First-principles data

optB88-vdW//rev-vdW-DF2 predicts that SiH2Cl2* → SiHCl2* + H* on Si-terminated C54-TiSi2(111) with 10.3 Cl/nm² preadsorbed (slab area 1.36 × 10⁻¹⁴ cm² per cell) (remark: the same calculation in rev-vdW-DF2 missed its lab check on clean surfaces' barriers; the layer has a lower arrangement that the search missed; the surface itself rearranges; counts from the reactant's rearranged layer; the top may be too high, as its layer is in a higher form than the reactant's; may include a further rebuilding of the surface) has a saddle-point energy with respect to the gaseous reactant of 1.18 eV. ωB97M-V//ωB97X-D3(BJ) gives the gas-phase dissociation GaMe2(NH3) → GaMe2 + NH3 (remark: not checked against measurements) a bond dissociation energy at 0 K of 0.53 eV.